Compound & Space group & System & Functional & Remark & Result \\
\hline
clean α-Al2O3(0001) & - & surface Al atom (bonded to 3 O, and to N of the adsorbate; 0.5 Å above the adsorbate-free surface's top heavy atom) beside the adsorbed product of the step Hf(NEtMe)4 → Hf(NEtMe)3* + NEtMe*, surface concentration Γ = 0.73 nm⁻² & PBEsol ΔSCF on r2SCAN+rVV10 geometries & its lab check passed, but had no case like this; the product may have lower forms & XPS chemical shift of Al 2p3/2 from the substrate component -1.45 eV \\
a-InGaZnO4 cooled at a rate of 3 × 10¹² K/s & - & O atom (bonded to 2 In, 1 Ga and 1 Zn; 2.76 Å from the defect) at interstitial H (charge +1; as a hydroxyl; nearest metals Zn at 2.3 Å, Ga at 2.4 Å, Zn at 2.4 Å, In at 2.6 Å and Zn at 2.7 Å) & LAK on r2SCAN geometries & such values missed their lab check; a learned potential made the glass; the sign means little, as η is near 1 & ¹⁷O quadrupole coupling C_Q (eQV_zz/h) 1.85 MHz \\
amorphous Ga2O3 & - & O atom (bonded to 3 Ga; 2.32 Å from the defect) at an O vacancy holding two H (charge 0; as two H on metals; the missing O was bonded to 3 Ga; nearest metals Ga at 1.7 Å, Ga at 1.9 Å, Ga at 2.1 Å, Ga at 2.9 Å and Ga at 3.2 Å) & r2SCAN meta-GGA & such values missed their lab check; a learned potential made the glass & ¹⁷O quadrupole coupling C_Q (eQV_zz/h) 5.67 MHz; EFG asymmetry parameter η 0.25 \\
phenol adsorbed on bare Ru(0001) & - & coverage 0.99 per nm², intact & r2SCAN+rVV10 & - & deformation energy of the substrate 0.17 eV; E_def(adsorbate) 0.98 eV; interaction energy between the deformed adsorbate and the deformed surface -4.07 eV; change in nonlocal dispersion energy on adsorption -0.83 eV \\
clean 2×1 reconstruction of Si(001), using a four-dimer slab cell & - & reaction SiHCl3(g) → SiHCl2* + Cl* (dissociative adsorption; the two halves go to the two atoms of one dimer) at whichever two nearby dimer atoms give the lowest path (bare Si and bare Si), surface cell area 1.18 nm² & r2SCAN+rVV10 & - & new Si-Si bond length in the product 2.33 Å; Cl-Si internuclear distance across the new bond in the optimized product structure 2.08 Å \\
amorphous SiO2 with a methylated surface, used as a model of SiOCH, having 2.8 Si-CH3 and 1.4 OH per square nanometer & - & reaction Ru(tmm)(CO)3 → Ru(tmm)(CO)2* + CO (Ru(tmm)(CO)3 = tricarbonyl(trimethylenemethane)ruthenium) at a full inhibitor layer of octylphosphonic acid (bound by OctPO3H2 + OH* → PC8H18O3* + H2O; 0.7 per nm²), 1.45 nm² supercell, gas pressure 10 Pa & transition-state theory on rev-vdW-DF2//r2SCAN+rVV10 & not checked against measurements; a spectator ligand has slipped on or left its metal; from a constrained structure, not a true saddle; one patch of a glass that a learned potential made; the constraint may raise the top; the slab may have a lower form; the true top may be higher; with estimated vibrations & log10 of the site-normalized net reaction rate in s⁻¹ at 150 °C, with competing channels neglected -24.9; log10 of the site-normalized net reaction rate in s⁻¹ at 250 °C, with competing channels neglected -20.2; log10 of the site-normalized net reaction rate in s⁻¹ at 350 °C, with competing channels neglected -17.1 \\
isolated slab with 7 metal-atom layers built from bulk P42/nmc HfO2 in the (110) orientation & - & 3.6 x 3.6 x 5.2 Å reference cell for hkl, uncovered surfaces, symmetry kept fixed & HSE06 on r2SCAN+rVV10 geometries & not checked against measurements; keeps its phase only while its symmetry is held; the k-mesh can miss a band edge & ionisation potential averaged over the two faces 8.25 eV; EA (average of both surfaces) 3.15 eV; theoretical E_g (counting any surface states) 5.1 eV \\
beta-trisilicon tetranitride & #176 & C-on-N substitution next to a P-on-Si substitution, charge -1, spin 1/2, on the N site with 3 Si at a mean 1.74 Å, about Cs symmetry, nucleus: Si with 4 N at 1.74 to 1.77 Å, 3.02 Å from the atom with the most spin & HSE06 hybrid DFT & this charge is never the stable one; the isotropic part lacks core polarization & smallest-magnitude principal value of the ²⁹Si hyperfine tensor -28.5 MHz; middle principal silicon-29 HFC value by magnitude -28.6 MHz; largest-magnitude principal value of the ²⁹Si hyperfine tensor -32.5 MHz \\